O diffusion along the coincidence interface of Rh(111) with β-Si₃N₄(0001) (matched at 25:3 surface cells, rotated by 30°, Si3N4 strained by 2% and 2%) was studied in DFT-r2SCAN (remark: this method missed its lab check; an idealized interface; metastable, as the host can rebuild around the defect), where its energy barrier for interstitial oxygen migration parallel to [1̄01] equals 1.88 eV and its energy barrier for interstitial oxygen migration parallel to [12̄1] equals 1.88 eV.
Within PBEsol ΔSCF on r²SCAN+rVV10 geometries, a C atom (in C2H5; bonded to 3 H and C) of the adsorbed product of the step ZnEt2 → ZnEt* + Et* on bare (100) face of TiN (coverage 0.86 per nm²) (remark: its lab check passed, but had no case like this; the product may have lower forms) is found to have a C 1s BE (vs. EF, one-point calibration to experiment) of 284.85 eV.